Calculated properties

According to r2SCAN, from the optical spectrum, Sc2PtGe (No. 11) has a plasma frequency ω_p of the free electrons of 2.08 eV.
According to r2SCAN meta-GGA, Mn3Ru (No. 225) has a formation energy of -0.12 eV/atom.
At the perturbation theory (r2SCAN) level, Ca3HgO4 (Pmmn) shows an ε_inf specified in the AMSET settings of 4.1.
According to r2SCAN meta-GGA, LaSnO (No. 129) has a volume per atom of 23.6 Å^3/atom.
At the phonons at Γ and the response to a field (r2SCAN) level, ScVO2(SeO3)2 (P21/c) shows a relative permittivity ε_r (static, AMSET input) of 8.8 and an effective polar optical phonon energy of 61 meV.
At the r2SCAN0 level, YZrF7 (No. 4) shows a static relative permittivity of 7.3.
At the r2SCAN meta-GGA level, NaAg3O2 (No. 72) shows a calculated density of 6.61 g/cm^3, an energy relative to competing phases of -25 meV/atom and an energy of cohesion of 3.13 eV/atom.
At the strained cells' levels (r2SCAN, without spin-orbit coupling) level, Zn2Al2S5 (No. 5) (temperature: 300, bands: hse06, carriers: electrons, doping: 19) shows an electron deformation potential of 3.0 eV.
At the r2SCAN, from the Fermi surface level, MoTcB (No. 63) shows an average Drude plasma frequency of 6.29 eV.
According to r2SCAN meta-GGA, Sc2Os5B4 (No. 55) has a volume per atom of 11.8 Å^3/atom.
According to r2SCAN meta-GGA, the (1 1 2) surface of SrMg2Au (No. 63) has a γ_surf of 0.73 J/m2.
According to r2SCAN with independent particles and HSE06's gap, Sr2Cu2ZrS5 (No. 12) has a variation of the optical absorption onset with polarisation of 0.16 eV, an IPA optical dielectric constant of 7.55, a maximum theoretical power conversion efficiency (PCE) of a solar absorber layer 500 nm thick of 22.0 % and an α(589 nm) of 3.18 per μm.
At the r2SCAN+rVV10 level, SrMg2Bi2 (No. 164) shows a r2SCAN-BTE κ_l ∥ a at 300 K of 5.71 W m-1 K-1, a b-axis lattice thermal conductivity at 300 K from the Boltzmann transport equation with r2SCAN of 5.71 W m-1 K-1, a r2SCAN BTE lattice thermal conductivity along c at 300 K of 5.58 W m-1 K-1, a Λ at κ_cum/κ_L = 0.5 (r2SCAN phonon BTE, 300 K) of 43.0 nm, a lattice contribution to the thermal conductivity at 300 K (directional average, single isotope per element, r2SCAN + BTE) of 5.71 W m-1 K-1 and a four-phonon (4ph) share of scattering among the phonons responsible for heat transport at 300 K from the Peierls–Boltzmann equation in r2SCAN of 11.9 %.
At the r2SCAN+rVV10 level, In4Sb3As (No. 121) (remark: without scattering by electrons) shows a r2SCAN-BTE κ_l ∥ a at 300 K of 11.47 W m-1 K-1, a b-axis lattice thermal conductivity at 300 K from the Boltzmann transport equation with r2SCAN of 11.47 W m-1 K-1, a r2SCAN BTE lattice thermal conductivity along c at 300 K of 10.44 W m-1 K-1, a lattice contribution to the thermal conductivity at 300 K (directional average, single isotope per element, r2SCAN + BTE) of 11.15 W m-1 K-1 and a lattice contribution to the thermal conductivity at 300 K, maximized over direction (Boltzmann equation, r2SCAN functional) of 11.47 W m-1 K-1.
According to Meep, on r2SCAN, Er2Rh3Si (R-3m) has a contrast for dense lines and spaces on the mask of 94.8 % and a two-pitch best-focus delta of the mask of 7.4 nm.
At the r2SCAN meta-GGA level, CuBe2GaS4 (No. 121) shows a r2SCAN-BTE κ_l ∥ a at 300 K of 21.30 W m-1 K-1, a b-axis lattice thermal conductivity at 300 K from the Boltzmann transport equation with r2SCAN of 21.30 W m-1 K-1, a r2SCAN BTE lattice thermal conductivity along c at 300 K of 17.55 W m-1 K-1, a Λ at κ_cum/κ_L = 0.5 (r2SCAN phonon BTE, 300 K) of 176.7 nm, a lattice contribution to the thermal conductivity at 300 K (directional average, single isotope per element, r2SCAN + BTE) of 20.49 W m-1 K-1 and a proportion of the scattering of heat-conducting phonons due to four-phonon processes at 300 K with the r²SCAN meta-GGA of 10.3 %.